Calculated properties

DD-PBE0 on r²SCAN geometries predicts that an extra Sn atom in amorphous Si2N2O (charge 0, mean over cells' lowest sites) (remark: not checked against measurements; a learned potential made the glass; the guest binds to a flaw of the glass in some cells) has a solution energy (atomic Sn reference) of -1.39 eV.
PBEsol at r²SCAN's lattice gives interstitial N next to interstitial N in wurtzite GaN (P63mc) (charge 0, C1 symmetry, local vibrational mode: the 2nd highest of 7 found about its light atoms, mainly a stretch of N-N) a ν_harm of 1198 cm⁻¹.
r²SCAN+rVV10 gives wurtzite ZnO containing 4.17 at.% manganese relative to total cations (zero pressure, one Zn46Mn2O48 SQS) an effective coordination of Zn atoms of 4.0, an average bond length lav of Zn of 1.967 Å, an effective coordination of Mn atoms of 4.0, an average bond length lav of Mn of 2.030 Å, an effective coordination of O atoms of 4.0 and an average bond length lav of O of 1.969 Å.
r²SCAN gives a Zn atom (bonded to 4 O; 3.67 Å from the defect) at an O vacancy holding one H (charge +1; as H on metal; the missing O was bonded to 1 In and 3 Zn; nearest metals In at 2.0 Å, Zn at 2.1 Å, Zn at 2.3 Å, Zn at 3.1 Å and Zn at 3.2 Å) in a-InZnO (In:Zn = 1:5) (remark: such values missed their lab check; a learned potential made the glass) a ⁶⁷Zn quadrupole coupling constant (C_Q) of 15.5 MHz and an asymmetry ηQ of the quadrupole coupling tensor of 0.18.
r²SCAN with semicore states predicts that a Ga atom (bonded to 5 O at 1.87 to 2.04 Å) in a-GaZnO (Ga:Zn = 5:1) (pristine, quenched model 3) (remark: such values missed their lab check; a learned potential made the glass) has a ⁷¹Ga NMR quadrupolar coupling parameter C_Q of 6.4 MHz.
ωB97M-V/SMD//B3LYP-D4 with no outer waters gives aqueous [Ru(SO4)2(OH)(H2O)3]²⁻ (octahedral, doublet, ligand bound by 2 sulfuryl O; ligand, in any protonation state: sulfate) a lowest Wiberg bond order from Ru to the ligand's sulfuryl O of 0.37, a highest Wiberg bond order from Ru to the ligand's sulfuryl O of 0.43, a Wiberg bond index (WBI) between Ru and the hydroxo ligand of 0.72, a smallest Ru–O(water) Wiberg bond index (WBI) of 0.29 and a WBI_max(Ru–OH₂) of 0.34.
harmonic transition-state theory on rev-vdW-DF2 gives RhCl(CO)2* dissociation into RhCl(CO)* and CO* on Cl-precovered Rh(211) (5.6 Cl/nm²) (1.07 nm² surface supercell) (remark: this method missed its lab check on clean surfaces' barriers; the layer rearranges into a higher form than its reference, and a lower one may exist; may be too fast, as any rise to the separated fragments isn't counted) a log10 kf(200 °C) in s⁻¹ of 8.6, a log10 kf(300 °C) in s⁻¹ of 9.3 and a log10 kf(400 °C) in s⁻¹ of 9.8.
r²SCAN+rVV10 predicts that a 5-layer stack of MoSe2 in AbA BcB CaC AbA CaC stacking (stacking listed bottom to top, anions in uppercase) (remark: not checked against measurements) has an EC − E_vac,top at 0.56 of the Γ→K path of -4.149 eV, a contribution of layer 1 from the bottom to the conduction band minimum of 24 %, a contribution of layer 2 from the bottom to the conduction band minimum of 39 %, a contribution of layer 3 from the bottom to the conduction band minimum of 25 %, a contribution of layer 4 from the bottom to the conduction band minimum of 9 % and a contribution of layer 5 from the bottom to the conduction band minimum of 3 %.
HSE06 on r²SCAN geometries predicts that an O atom (neighbours Ga at 1.83 Å (which has 4 O), Ga at 1.95 Å (5 O), In at 2.08 Å (6 O); 2.68 Å from the defect) at an O vacancy holding two H (charge 0; as two H on metals; the missing O was bonded to 1 In and 2 Ga; nearest metals Ga at 1.9 Å, Ga at 2.0 Å, In at 2.5 Å, In at 3.1 Å and In at 3.3 Å) in amorphous In-Ga oxide (In:Ga = 2:1) (remark: such values missed their lab check; a learned potential made the glass) has a nuclear quadrupole coupling constant C_Q of ¹⁷O of 5.74 MHz and an asymmetry ηQ of the quadrupole coupling tensor of 0.15.
G0W0@ωB97X-D3(BJ)//ωB97X-D3(BJ) gives gaseous TaF5(C2H4) (name: (ethylene)pentafluorotantalum) (remark: not checked against measurements) an electron binding energy of occupied level 1, numbered downward from the highest with degenerate levels taken together of 12.1 eV, an electron binding energy of occupied level 2, numbered downward from the highest with degenerate levels taken together of 14.3 eV, an electron binding energy of occupied level 3, numbered downward from the highest with degenerate levels taken together of 14.4 eV, an electron binding energy of occupied level 4, numbered downward from the highest with degenerate levels taken together of 15.1 eV, an electron binding energy of occupied level 5, numbered downward from the highest with degenerate levels taken together of 15.6 eV and an electron binding energy of occupied level 6, numbered downward from the highest with degenerate levels taken together of 15.6 eV.
HSE06 (partly with r²SCAN force constants) + T-matrix and Boltzmann transport gives lead incorporated on the gallium sublattice (Pb_{Ga}) in beta-Ga2O3 (BTE-RTA at 300 K, defect density 1e20 cm⁻³, oct. Ga site, defect charge +1, no ph-e scattering) (remark: the same calculation in r2SCAN missed its lab check on dopants that give free carriers; the defect's scattering is probably a little low) a frequency at which the cumulative κL reaches 50% of its total of 2.0 THz and a phonon MFP Λ at κ_cum/κL = 50% of 51 nm.
r²SCAN+rVV10 gives ZrS2 (No. 164) (1T, uniaxial stress, tensile along [0001], other stress components fully relaxed) a smallest Christoffel matrix eigenvalue ρv² over all directions at 8.8% tensile strain of 1.3 GPa.
r²SCAN+rVV10 predicts that the band of the antisymmetric Si-C stretch of C bonded to four Si (mixed with the rock of SiH3 bonded to C; the lower in wavenumber of 2 such; 2 modes per cell) at the reacting site after the step Si2H6(g) → SiH3* + SiH3* (at the two atoms of one dimer (bare Si and bare C)) on Si (001) (2×1 phase, H-capped elsewhere) (2.4 nm² supercell) (remark: the product may have lower forms; less sure, as it couples to atoms that were held) has a lowest harmonic frequency in the band of 524 cm⁻¹ and a highest harmonic frequency in the band of 539 cm⁻¹.
DD-PBE0 on HSE06 geometries predicts that an aluminum–hydrogen defect pair (Al_{Zr}–H_{i}) in m-ZrO2 (charge -1, spin 1/2, about C1 symmetry, nucleus: Zr with 7 O at 2.08 to 2.25 Å, 3.31 Å from the atom with the most spin) (remark: hardly checked against measurements for such a metal; this charge is never the stable one; the orbital term is left out, and may be large; the isotropic part lacks core polarization) has a ⁹¹Zr anisotropic hyperfine coupling constant b (A∥ = a + 2b) of -4.92 MHz.
TASK predicts that O-site N near the a-SiO2/a-InGaZnO4 interface (a-SiO2 side, 5.5 Å from interface 1, site with 2 Si nearest neighbors) (remark: one site in one model; not converged with the cell's size; the same calculation in HSE06 missed its lab check) has a thermodynamic transition level ε(+2/0) relative to the valence band maximum of amorphous InGaZnO4 of 0.30 eV.
RPBE//rev-vdW-DF2 gives the reaction H2O* → OH* + H* on Si-terminated IrSi(011) (axes b < a < c) precovered with 5.1 OH per nm² (1.57 nm² cell) (remark: not checked against measurements; the layer rearranges into a higher form than its reference, and a lower one may exist) a reaction energy at infinite separation of the adsorbed species of 0.25 eV.
LAK on r²SCAN geometries predicts that Hf-doped anatase TiO2 (I41/amd) with 6.25% of the Ti sites substituted (1.8×10²¹ cm⁻³) (neutral dopants arranged periodically, fixed undoped r2SCAN cell, without spin-orbit interaction) (remark: the same calculation in HSE06 missed its lab check) has a theoretical Eg(doped) − Eg(undoped), taken between host-like band edges of 0.057 eV.
r²SCAN gives an isolated [100] nanowire with a diameter of 0.64 nm, made of PdSi (No. 62) (Pd6Si6 per period, 12 atoms in total) an electronic DOS per atom at the Fermi energy (smearing applied, Fermi energy in the bandgap) of 0.500 states/(eV atom).
HSE06 on r²SCAN geometries predicts that an O atom (bonded to 1 Ga and 2 Zn; 2.84 Å from the defect) at an O vacancy (charge +2; the missing O was bonded to 4 Zn; nearest metals Zn at 2.2 Å, Zn at 2.6 Å, Zn at 2.8 Å, Ga at 3.1 Å and Zn at 3.3 Å) in amorphous Ga-Zn oxide (Ga:Zn = 1:2) (remark: such values missed their lab check; a learned potential made the glass; includes a lasting rearrangement of the glass) has a nuclear quadrupole coupling constant C_Q of ¹⁷O of 5.39 MHz.
DD-r²SCAN predicts that a substitutional vanadium atom in cubic diamond (C) (net magnetization 1 μB (q = 0), 2 μB (q = -1)) (remark: such values missed their lab check) has an emission FWHM at 0 K for electron capture in charge state 0 of 0.17 eV and an emission FWHM at 0 K for hole capture in charge state -1 of 0.16 eV.
r²SCAN on r²SCAN+rVV10 geometries predicts that an N atom (in C6H18N3Zr; bonded to 2 C and Zr) of the adsorbed product of the step Zr(NMe2)4 → Zr(NMe2)3* + NMe2* on bare TiN(100) (coverage 0.86 per nm²) (remark: the program warned about the relaxation's electronic state; the product may have lower forms; the hole is probably overscreened in this small cell) has a Bader charge on core-ionised N, counting the hole's positive charge of -1.21 e and a Bader electrons gained by the adsorbate upon core-hole creation (overestimates the charge transfer) of 0.76.
PBEsol ΔSCF on r²SCAN+rVV10 geometries predicts that a surface Hf atom (bonded to 6 O, and to N of the adsorbate; 1.0 Å below the adsorbate-free surface's top heavy atom) beside reacted ZrCp(NMe2)3 (turned into C11H24N3Zr (with H from the slab, on Hf and O)) on hydroxylated m-HfO2(001) at a bridging OH coverage of 7.6 nm⁻² (adsorbate coverage of 0.95 per nm²) (remark: its lab check passed, but had no case like this; other products may be lower; less sure for a transition metal in a compound) has a Hf 4f7/2 BE shift from the substrate signal of 0.11 eV.
r²SCAN ΔSCF on HSE06 geometries predicts that a Si atom (bonded to 4 O at 1.58 to 1.70 Å; 1.8 Å from the defect's centre; 1.1 Å into the amorphous SiO2 from the interface) at an O vacancy (charge +2; 0.6 Å into the amorphous SiO2 from the interface) in a stack of (001)-oriented monoclinic HfO2 on amorphous SiO2 (remark: atoms' shifts narrowly missed their lab check; one small model of the interface; atoms move off their sites; the frozen core made Si's shifts 12% too large in test molecules) has a Si 2p binding energy shift relative to the average inside the defect-free amorphous SiO2 of 0.81 eV.
RPBE on rescaled r²SCAN geometries predicts that the V_Si–S complex in TiSi2 (No. 63) (energetically most favorable Si site, S adjacent to 8 Si and 4 Ti, including the cost of creating the vacancy, relative to gas-phase S2 and elemental Si) (remark: not checked against measurements) has a solution energy E_sol excluding zero-point energy of 0.58 eV and an impurity solution energy after r2SCAN zero-point correction of 0.60 eV.